Simulation summary

tetragonal LaPtAlSi2(100) surface (I4mm), 6.5 Å thick layer / PBEsol / workfunction 4.02 eV
Co4PtNi8 (C2/m), (100) surface, 3.9 Å film / r2SCAN / workfunction 4.29 eV
monoclinic Zr8CN2(010) surface (C2/m), 3.8 Å thick layer / r²SCAN+D3(BJ) / workfunction 3.31 eV
MnPdAl2 (P4/mmm), (110) surface, 8.0 Å film / r2SCAN / workfunction 4.77 eV
orthorhombic Ti2ZnAl3(100) surface (Cmmm), 7.7 Å thick layer / LDA / workfunction 3.92 eV
monoclinic Ba4Ag2N(010) surface (P21/m), 11.5 Å thick layer / r²SCAN+SOC (remark: doubtful: the cells may differ in a second way, such as a distortion that only some of them made, so their differences needn't come from the stated change) / workfunction 2.15 eV
tetragonal MgPd5Zn2(100) surface (I4/mmm), 8.2 Å thick layer / r²SCAN+D3(BJ)+SOC / workfunction 4.46 eV
tetragonal HfAuAg(110) surface (P4/mmm), 9.9 Å thick layer / SOGGA / workfunction 4.48 eV
trigonal BaSr2Ca4(11-20) surface (P3m1), 8.0 Å thick layer / PBEsol / workfunction 2.57 eV
tetragonal Nb4VIr5(110) surface (P4/mmm), 4.0 Å thick layer / HSE12 / workfunction 4.45 eV
monoclinic Au6Ag2Zn3(001) surface (C2/m), 10.3 Å thick layer / optB88-vdW / workfunction 4.91 eV
Ti2VSn, (110) thin film, around 12 Å in thickness, indices relative to the ordered structure's axes, outermost Sn exchanged for Ge / PBEsol / workfunction 4.28 eV